Simulation summary

Within WC, Sr2SiPtO6 in I4/m (lattice parameters set to Sr2TiPtO6 values) (remark: doubtful: the gap is so narrow that the bands may be crossed or inverted) is found to have a calculated minimum vertical band gap of 0.074 eV.
U3Fe2NiAl3 in P-62m was studied in DFT-LDA (remark: doubtful: it includes the strain energy of another functional's geometry), where its E_f equals -0.2 eV/atom.
Within r²SCAN+D3(BJ), C6H7N3O3 in P21/c (-0.8% isotropic strain within the (001) plane) is found to have a cell length a of 8.961 Å, a cell parameter along the b axis of 11.13 Å, a unit-cell edge length c of 6.717 Å, a ρ_calc of 1.683 g/cm³, a mean distance to the closest neighbouring atom of 1.131 Å and a d_min(N–first shell) of 1.028 Å.
Within r2SCAN meta-GGA, MnPt7Si2 in I4/mmm (ε = -3% along [001], all other strain components zero) is found to have a DOS within ~0.2 eV of EF of 0.385 states/eV per atom, a near-EF spin polarization of -2.69 % and a largest on-site spin moment of 4.047 μ_B.
Within WC, Heusler Co2MnGa in Fm-3m is found to have a DOS within ~0.2 eV of EF of 0.540 states/eV per atom, an average Fermi velocity of 1.928 10⁵ m/s, a near-EF spin polarization of 78.12 %, a largest on-site spin moment of 2.556 μ_B, an E_MAE (easy axis > 0) of 0.000 meV atom⁻¹ and an E_MCA/V (easy axis positive) of 0.000 MJ/m³. As measured, it has an ordered moment of 3 μB (L21, for Mn).
Within GGA-PBEsol, La3Ru2Sn3 in C2/m (remark: without LO-TO splitting) is found to have an ω_max(Γ) of 233 cm^-1.
Within BEEF-vdW, Ti3VSe3Te5 in P3m1 is found to have a DOS within ~0.4 eV of EF of 0.596 states/eV per atom, a near-EF spin polarization of 4.06 % and a largest on-site spin moment of 1.077 μ_B.
Sn4Ge4SeSTe6 in P-1 (+2.4% biaxial strain in the (001) plane, other dimensions held) was studied in HSE06 hybrid DFT, where its calculated minimum vertical band gap equals 0.490 eV.
Within r2SCAN meta-GGA, a 2D slab of potassium monoxide is found to have a min. optical phonon freq. at Γ (imag. as negative) of 132.4 cm^-1.
Fe5Pb in Cmmm was studied in WC, where its net magnetization equals 2.1 μB per atom.
Ni2AgSb in P4/mmm was studied in MS0, where its DOS within ~0.2 eV of EF equals 0.583 states/eV per atom and its average Fermi velocity equals 4.891 10⁵ m/s.
Within r²SCAN+SOC, V2PdAu in P4/mmm (on the lattice of V2PdCu) is found to have a DOS within ~0.2 eV of EF of 0.866 states/eV per atom and an average Fermi velocity of 3.413 10⁵ m/s.
tantalum(IV) telluride in Pa-3 was studied in r²SCAN+rVV10, where its ρ_calc equals 9.066 g/cm³, its mean distance to the closest neighbouring atom equals 2.808 Å, its cell length a equals 6.837 Å and its minimum pair distance r_min around Ta sites equals 2.808 Å. In the lab, TaTe2 (monoclinic, C2/m) shows a density of 9.4 g/cm³ (298 K).
Within MACE-MPA-0 (machine-learned potential), MoRh3Al2 in P4/mmm is found to have a volume of 14 Å³/atom.
Within PBE0-1/3, K2AuLiTe2 in C2/m is found to have a calculated E_gap of 3.5 eV.
Within SevenNet-l3i5 (machine-learned potential), 6H-BaRuO3 in P63/mmc is found to have an E_f of -1.8 eV/atom.
Within r2SCAN meta-GGA, Ca2ZnNSb in P21/m (+0.5% isotropic strain within the (100) plane) is found to have an energy relative to the unstrained structure of 0.337 meV atom⁻¹ and a half-trace of the in-plane stress tensor (compression negative) of 0.562 GPa.
KLiSn4Cl10 in I422 was studied in GGA-PBEsol, where its effective mass of electrons equals 0.54 m_0.
wurtzite ZnTe in P63mc (-2.4% biaxial strain in the (10-10) plane) was studied in HSE06 hybrid DFT, where its unit-cell edge length c equals 6.957 Å, its ρ_calc equals 5.690 g/cm³, its mean distance to the closest neighbouring atom equals 2.626 Å, its d_min(Te–first shell) equals 2.626 Å, its longest Te–X distance (X = first-shell neighbor) equals 2.654 Å and its lattice strain Δd/d0 of the (10-10) planes equals 1.983 %. Measurements on unstrained ZnTe (F-43m) find a density of 5.72 g/cm³. Measurements on unstrained ZnTe (hexagonal high-temperature form, P63mc) find a = 4.31, c = 7.09 Å (high-temperature form, above 430 C).
CuAl in Cmcm was studied in SCAN, where its DOS within ~0.2 eV of EF equals 0.246 states/eV per atom and its average Fermi velocity equals 10.80 10⁵ m/s.
ZnSc2O in R-3m was studied in GGA-PBEsol (remark: without LO-TO splitting), where its ω_max(Γ) equals 417 cm^-1.
Within r2SCAN meta-GGA, Mg2Pd2TeSeO12 in C2 is found to have an effective mass of electrons of 1.90 m_0.
SnGeSe2 in Pm was studied in HSE06@PBE, where its calculated E_gap equals 1.1 eV.
BaSrMg2Si2 in P4mm (uniaxial strain ε = -1.2% along [100]) was studied in GGA-PBEsol, where its DOS within ~0.2 eV of EF equals 0.103 states/eV per atom, its energy relative to the unstrained structure equals 0.931 meV atom⁻¹ and its tension-positive uniaxial stress equals -0.935 GPa.
Within r2SCAN meta-GGA, ScRuC2 in P4/nmm is found to have an E_f of -0.2 eV/atom.
magnesium metasilicate post-perovskite in Cmcm was studied in r2SCAN meta-GGA, where its effective mass of electrons equals 0.39 m_0.
UOsB4 in Cmmm was studied in DFT-LDA (remark: doubtful: it includes the strain energy of another functional's geometry), where its E_f equals -0.5 eV/atom.
Within TPSS, HfPtS3Te in P3m1 (remark: doubtful: the gap is so narrow that the bands may be inverted) is found to have an effective mass of electrons of 0.62 m_0.
ZrTi6C2N5 in Cm was studied in DFT-LDA, where its DOS within ~0.4 eV of EF equals 0.345 states/eV per atom.
Within r2SCAN meta-GGA, Na3Mn2BiO6 in C2/m (at a pressure of 15 GPa) is found to have a largest on-site spin moment of 3.604 μ_B.
MgCd3ZnS3Se2 in P1 (P1 order with 47% unlike pairs) was studied in HSE06 hybrid DFT, where its ρ_calc equals 4.525 g/cm³, its mean distance to the closest neighbouring atom equals 2.473 Å, its cell length a equals 7.187 Å, its cell parameter along the b axis equals 8.237 Å and its unit-cell edge length c equals 9.238 Å.
TaCo4Cu in F-43m (+4.5% isotropic strain within the (001) plane) was studied in DFT-LDA, where its net magnetization equals 0.5 μB per atom.